We ran LDA on polar orthorhombic (Pca21) Hf0.5Zr0.5O2 with Be on 3.12% of the cation sites and compensating vacancies on 1.56% of the O sites ((001) film at -2% biaxial strain, one quasi-random Zr16Hf15BeO63 cell, uniform polarization reversal with the polar and spacer layers swapping roles) (remark: not checked against measurements) and found that its switching barrier E_b is 48.0 meV per formula unit, its energy of the switched state relative to the initial state, with the dopant sites unchanged is 14.6 meV per formula unit and its spontaneous polarization P_s (half the switched charge along c) is 54.6 μC/cm2. When w-Al0.67Sc0.33N with 4.17% of the anion sites occupied by C and 4.17% by O (zero stress, single Al32Sc16C2N44O2 SQS, homogeneous polarization switching via the nonpolar h-BN-like phase) is calculated with r²SCAN+rVV10 (remark: not checked against measurements), the switching barrier E_b is 88.0 meV per formula unit, the energy of the switched state relative to the initial state, with the dopant sites unchanged is 22.5 meV per formula unit and the spontaneous polarization P_s (half the switched charge along c) is 103.7 μC/cm2. When (Mg, Ti)-codoped w-AlN with Mg on 16.7% and Ti on 16.7% of cation sites ((0001) film, -1% biaxial strain, Al32Mg8Ti8N48 SQS cell, homogeneous polarization switching via the h-BN-like structure) is calculated with GGA-PBEsol (remark: not checked against measurements), the switching barrier E_b is 292.2 meV per formula unit, the energy of the switched state relative to the initial state, with the dopant sites unchanged is -1.2 meV per formula unit and the spontaneous polarization P_s (half the switched charge along c) is 128.8 μC/cm2. We ran GGA-PBEsol on wurtzite AlN with B on 8.33% of the cation sites and Gd on 8.33% of the cation sites (stress-free, one quasi-random Al40B4Gd4N48 cell, uniform polarization reversal through the layered hexagonal structure) (remark: not checked against measurements) and found that its switching barrier E_b is 250.1 meV per formula unit and its energy of the switched state relative to the initial state, with the dopant sites unchanged is -8.6 meV per formula unit. When Al0.75Sc0.25N (wurtzite), Zr content 6.25% of cation sites, compensating cation vacancies 2.08% of cation sites ((0001) film, biaxial strain ε = -2%, one Al32Sc12Zr3N48 quasirandom cell, lowest-lying unconstrained +P to −P path found, 48 f.u.) is calculated with GGA-PBEsol (remark: not checked against measurements), the switching barrier E_b is 67.0 meV per formula unit. When (Be, Sn)-codoped w-GaN with Be on 8.33% and Sn on 8.33% of cation sites (zero stress, single Ga40Be4Sn4N48 SQS, homogeneous polarization switching via the nonpolar h-BN-like phase) is calculated with GGA-PBEsol (remark: not checked against measurements), the switching barrier E_b is 409.5 meV per formula unit, the energy of the switched state relative to the initial state, with the dopant sites unchanged is 0.0 meV per formula unit and the spontaneous polarization P_s (half the switched charge along c) is 133.4 μC/cm2. We ran r²SCAN+rVV10 on the polar Pca2₁ phase of HfO2 with 6.25 cat.% Mg and 6.25 cat.% Mo (σ = 0, one Hf28Mg2Mo2O64 SQS supercell, coherent polarization reversal with polar/spacer layer exchange) (remark: not checked against measurements; another path to the same state is lower) and found that its switching barrier E_b is 66.7 meV per formula unit. When (Ca, Zr)-codoped w-AlN with Ca on 16.7% and Zr on 16.7% of cation sites ((0001) film, 0% biaxial strain, Al32Ca8Zr8N48 SQS cell, homogeneous polarization switching via the h-BN-like structure) is calculated with GGA-PBEsol (remark: not checked against measurements), the switching barrier E_b is 265.9 meV per formula unit, the energy of the switched state relative to the initial state, with the dopant sites unchanged is -15.4 meV per formula unit and the spontaneous polarization P_s (half the switched charge along c) is 109.9 μC/cm2.